{"compound": "methylated amorphous SiO2 (a model of SiOCH), with 2.8 Si-CH3 and 1.4 OH per nm²", "system": "reaction O-H* + Si(OH)(OtBu)3 → O-Si(OH)(OtBu)2* + tBuOH (Si(OH)(OtBu)3 = tris(tert-butoxy)(hydroxy)silane), 1.45 nm² cell, gas at 10 Pa", "method": "transition-state theory on r²SCAN+rVV10", "remark": "this method missed its lab check on sticking probabilities; one patch of a glass that a learned potential made; the slab may have a lower form", "kB T² d ln k/dT for the reaction from the adsorbed state at 250 °C [eV]": 1.14, "log10(ν / s⁻¹) of the reaction out of the adsorbed state at 250 °C": 11.8, "log10 of the surface reaction rate constant relative to the adsorbed state, k in s⁻¹, T = 250 °C": 0.8, "common logarithm of the rate coefficient for the reverse process (per second) at 250 °C": 0.9, "lg of the reactive collision probability at the surface at 250 °C": -9.6}
{"compound": "bare Ru(0001)", "system": "reaction AlMe3 → AlMe2* + Me* (AlMe3 = trimethylaluminium) at a full inhibitor layer of acetic acid (bound by AcOH → C2H3O2* + ½ H2; 7.6 per nm²), less one molecule per cell,, 1.57 nm² cell, gas at 10 Pa", "method": "transition-state theory on optB88-vdW//r²SCAN+rVV10", "remark": "not checked against measurements; from a constrained structure, not a true saddle; the top may be a constrained point on the way into the layer; with estimated vibrations", "kB T² d ln k/dT for the reaction from the adsorbed state at 250 °C [eV]": 0.46, "log10 of the surface reaction rate constant relative to the adsorbed state, k in s⁻¹, T = 250 °C": 8.7, "common logarithm of the rate coefficient for the reverse process (per second) at 250 °C": 1.4, "log10(r_fwd / s⁻¹) per site at 250 °C, reverse reaction neglected": 2.1}
{"compound": "a-Al2O3 with an OH site density of 7.2 sites/nm²", "system": "reaction [C8H17S]* + MoCl5 → Cl* + [C8H17S]MoCl4 at a full inhibitor layer of 1-octanethiol (bound by OctSH + OH* → C8H17S* + H2O; 4.5 per nm²), 1.11 nm² surface unit cell, gas-phase pressure of 10 Pa", "method": "transition-state theory on optB88-vdW//r²SCAN+rVV10", "remark": "not checked against measurements; from a constrained structure, not a true saddle; one patch of a glass that a learned potential made; the slab has a lower form; the top may be a constrained point on the way into the layer; with estimated vibrations", "kB T² d ln k/dT for the reaction from the adsorbed state at 400 °C [eV]": 0.80, "log10 of the surface reaction rate constant relative to the adsorbed state, k in s⁻¹, T = 400 °C": 6.2, "common logarithm of the rate coefficient for the reverse process (per second) at 400 °C": 5.2, "lg of the reactive collision probability at the surface at 400 °C": -6.4}
{"compound": "NH2/NH-terminated amorphous Si3N4 (4.3 NH2/nm², 4.3 NH/nm²)", "system": "reaction N-H* + Hf(NEtMe)4 → N-Hf(NEtMe)3* + HNEtMe (Hf(NEtMe)4 = tetrakis(ethylmethylamido)hafnium) at a full inhibitor layer of acetic acid (bound by AcOH + NH2* → C2H3O2* + NH3; 4.3 per nm²), less one molecule per cell,, 1.16 nm² surface unit cell, gas-phase pressure of 10 Pa", "method": "transition-state theory on ωB97M-V//r²SCAN+rVV10", "remark": "not checked against measurements; crowded by its periodic images; its edge-sharing tetrahedra may be unusually reactive; one patch of a glass that a learned potential made; the slab has a lower form; with estimated vibrations", "kB T² d ln k/dT for the reaction from the adsorbed state at 250 °C [eV]": 1.34, "log10 of the surface reaction rate constant relative to the adsorbed state, k in s⁻¹, T = 250 °C": 0.1}
{"compound": "a-HfO2 with an OH site density of 6.7 sites/nm²", "system": "reaction C3H9OSi* + H2O → C3H10OSi + OH* at a full inhibitor layer of (diethylamino)trimethylsilane (bound by SiMe3(NEt2) + H* → SiC3H9* + C4H11N; 2.5 per nm²), 1.19 nm² surface unit cell, gas-phase pressure of 10 Pa", "method": "transition-state theory on ωB97M-V//r²SCAN+rVV10", "remark": "r2SCAN+rVV10 missed its lab check on layers' densities and losses; one patch of a glass that a learned potential made", "kB T² d ln k/dT for the reaction from the adsorbed state at 250 °C [eV]": 0.72, "log10 of the surface reaction rate constant relative to the adsorbed state, k in s⁻¹, T = 250 °C": 5.1, "common logarithm of the rate coefficient for the reverse process (per second) at 250 °C": 12.1, "lg of the reactive collision probability at the surface at 250 °C": -4.5}
{"compound": "TiN (100), bare", "system": "reaction Mo(PhEt)2 → C16H19Mo* + H* (by C-H scission, on the surface's metal atoms; Mo(PhEt)2 = bis(ethylbenzene)molybdenum) at a full inhibitor layer of butanethiol (bound by BuSH → C4H9S* + ½ H2; 5.6 per nm²), 1.78 nm² surface unit cell, gas-phase pressure of 10 Pa", "method": "transition-state theory on optB88-vdW//r²SCAN+rVV10", "remark": "not checked against measurements; from a constrained structure, not a true saddle; its electronic state is in doubt; the inhibitors move aside, over an unknown barrier; the reference layer relaxed to a lower form; with estimated vibrations", "kB T² d ln k/dT for the reaction from the adsorbed state at 250 °C [eV]": 4.42, "log10 of the surface reaction rate constant relative to the adsorbed state, k in s⁻¹, T = 250 °C": -29.8}
{"compound": "bare W(110) surface", "system": "reaction HfCp(NMe2)3 → C11H22HfN3* + H* (by C-H scission; HfCp(NMe2)3 = (cyclopentadienyl)tris(dimethylamido)hafnium) at a full inhibitor layer of HCOOH (bound by HCOOH → CHO2* + ½ H2; 7.4 per nm²), less one molecule per cell,, 1.48 nm² surface unit cell, gas-phase pressure of 10 Pa", "method": "transition-state theory on optB88-vdW//r²SCAN+rVV10", "remark": "not checked against measurements; with estimated vibrations", "kB T² d ln k/dT for the reaction from the adsorbed state at 250 °C [eV]": 0.87, "log10 of the surface reaction rate constant relative to the adsorbed state, k in s⁻¹, T = 250 °C": -0.2, "lg of the reactive collision probability at the surface at 250 °C": -9.0}